{"compound": "a free-standing (001) film of 6 cation layers cut from monoclinic (P21/c) ZrO2", "system": "with 2 H2O taken up on each face per 27 Å² cell", "method": "PBEsol on r²SCAN+rVV10 geometries", "remark": "not checked against measurements; sensitive to the arrangement of H", "absolute electrostatic potential energy difference between the vacuum regions on either side of the slab [eV]": 0.01}
{"compound": "free-standing (101) slab of tetragonal (P42/nmc) HfO2 with 5 cation layers", "system": "top and bottom surfaces each with 3 H2O added per 45 Å², Miller indices of the 3.6 × 3.6 × 5.2 Å cell", "method": "r²SCAN+rVV10", "remark": "not checked against measurements; it may have no barrier to the lower form; sensitive to the arrangement of H; only metastable", "absolute electrostatic potential energy difference between the vacuum regions on either side of the slab [eV]": 0.00, "ionisation energy minus that of the adsorbate-free film (taken from the bulk valence band edge, mean of both sides) [eV]": -1.26}